Hf3Ni2Si4 (space group C2/m), (010) surface, 7.8 Å film | PBEsol | surface energy σ: 2.1 J m-2
In-Ni-Bi compound InNiBi (space group F-43m), (110) face, 6.7 Å film | r²SCAN | surface energy σ: 0.6 J m-2
PtNi5Al6 (space group Cmmm), (010) surface, 18.5 Å film | HISS (remark: doubtful: it includes the strain energy of another functional's geometry) | surface energy σ: 1.9 J m-2
Ba-Pd-Ga compound BaPd<sub>2</sub>Ga (space group P6<sub>3</sub>/mmc), (10-10) face, 3.8 Å film | HISS (remark: doubtful: it includes the strain energy of another functional's geometry) | surface energy σ: 1.1 J m-2
HfTaNb<sub>2</sub>C<sub>4</sub> (hafnium tantalum niobium carbide) (space group R3m), (11-20) face, 6.3 Å film | r²SCAN | surface energy σ: 3.4 J m-2
Ti3In2 (space group R-3m), (10-11) surface, 3.9 Å film | MACE-MPA-0 (machine-learned potential) | surface energy σ: 1.2 J m-2
KBiSTe(11-20) slab (space group R3m), 4.3 Å film | PBEsol | surface energy σ: 0.2 J m-2
Ti3Mo2Al (space group P4/mmm), (101) surface, 12.1 Å film | PET-OMat-S (machine-learned potential) | surface energy σ: 2.2 J m-2
Ca2NCl (space group P63/mmc), (11-20) surface, 3.6 Å film | MACE-MPA-0 (machine-learned potential) | surface energy σ: 0.7 J m-2
Zr<sub>2</sub>Ni<sub>4</sub>GaSb (zirconium nickel gallium antimonide) (space group P-3m1), (10-10) face, 3.6 Å film | HSE03+SOC (remark: doubtful: it includes the strain energy of another functional's geometry) | surface energy σ: 2.3 J m-2
Ta4Mo (space group I4/mmm), (001) surface, 8.2 Å film | HSE06 (remark: doubtful: it includes the strain energy of another functional's geometry) | surface energy σ: 3.0 J m-2
Ca-La-Ni-Ga compound CaLa<sub>2</sub>Ni<sub>4</sub>Ga<sub>2</sub> (space group C2/m), (010) face, 4.1 Å film | PET-OMat-S (machine-learned potential) | surface energy σ: 0.9 J m-2
Nb-V-Mo compound NbVMo<sub>2</sub> (space group Fm-3m), (110) face, 4.4 Å film | PBEsol | surface energy σ: 2.8 J m-2
Zr-Pt-Zn compound ZrPt<sub>6</sub>Zn<sub>5</sub> (space group Cmmm), (010) face, 6.0 Å film | HISS (remark: doubtful: it includes the strain energy of another functional's geometry) | surface energy σ: 1.8 J m-2
Sr2Cu2Zn (space group Immm), (100) surface, 6.3 Å film | PET-OMat-S (machine-learned potential) | surface energy σ: 0.6 J m-2
Mg-Rh-Pd compound Mg<sub>6</sub>Rh<sub>2</sub>Pd (space group P-3m1), (0001) face, 16.9 Å film | PBEsol | surface energy σ: 1.1 J m-2